{"compound": "IrO2(100)(O-terminated)/ZrO2(001)/IrO2(100)(O-terminated) supercell in short circuit, with ZrO2 in the monoclinic P21/c phase", "system": "8 cation planes thick, clamped to the polar phase's lattice, twofold axis a along the polar phase's long axis, rutile IrO2 strained to fit the film, single domain", "method": "PBEsol on r2SCAN+rVV10 geometries", "remark": "not checked against measurements; an electrode reconstructed; an electrode reconstructed in the reference capacitor; an interface reacted in the reference capacitor; the film didn't stay polar in the reference capacitor", "energy relative to the same capacitor with a film that started polar [meV per formula unit]": 29}